Q: What does scalar-relativistic r²SCAN give for an isolated pair of neutral Na and Se atoms (lowest electronic state found)?
A: The highest occupied molecular orbital energy at a separation of 1.8 Å is -4.90 eV, the highest occupied molecular orbital energy at a separation of 2 Å is -4.66 eV and the highest occupied molecular orbital energy at a separation of 2.2 Å is -4.50 eV.

Task: estimate the scalar-relativistic r²SCAN result for a pair of neutral C and Si atoms in vacuum (lowest electronic state found).
Answer: highest occupied molecular orbital energy at a separation of 0.3 Å -8.94 eV, highest occupied molecular orbital energy at a separation of 0.35 Å -8.27 eV, highest occupied molecular orbital energy at a separation of 0.4 Å -7.67 eV, highest occupied molecular orbital energy at a separation of 0.45 Å -7.24 eV, highest occupied molecular orbital energy at a separation of 0.5 Å -6.98 eV and highest occupied molecular orbital energy at a separation of 0.6 Å -6.82 eV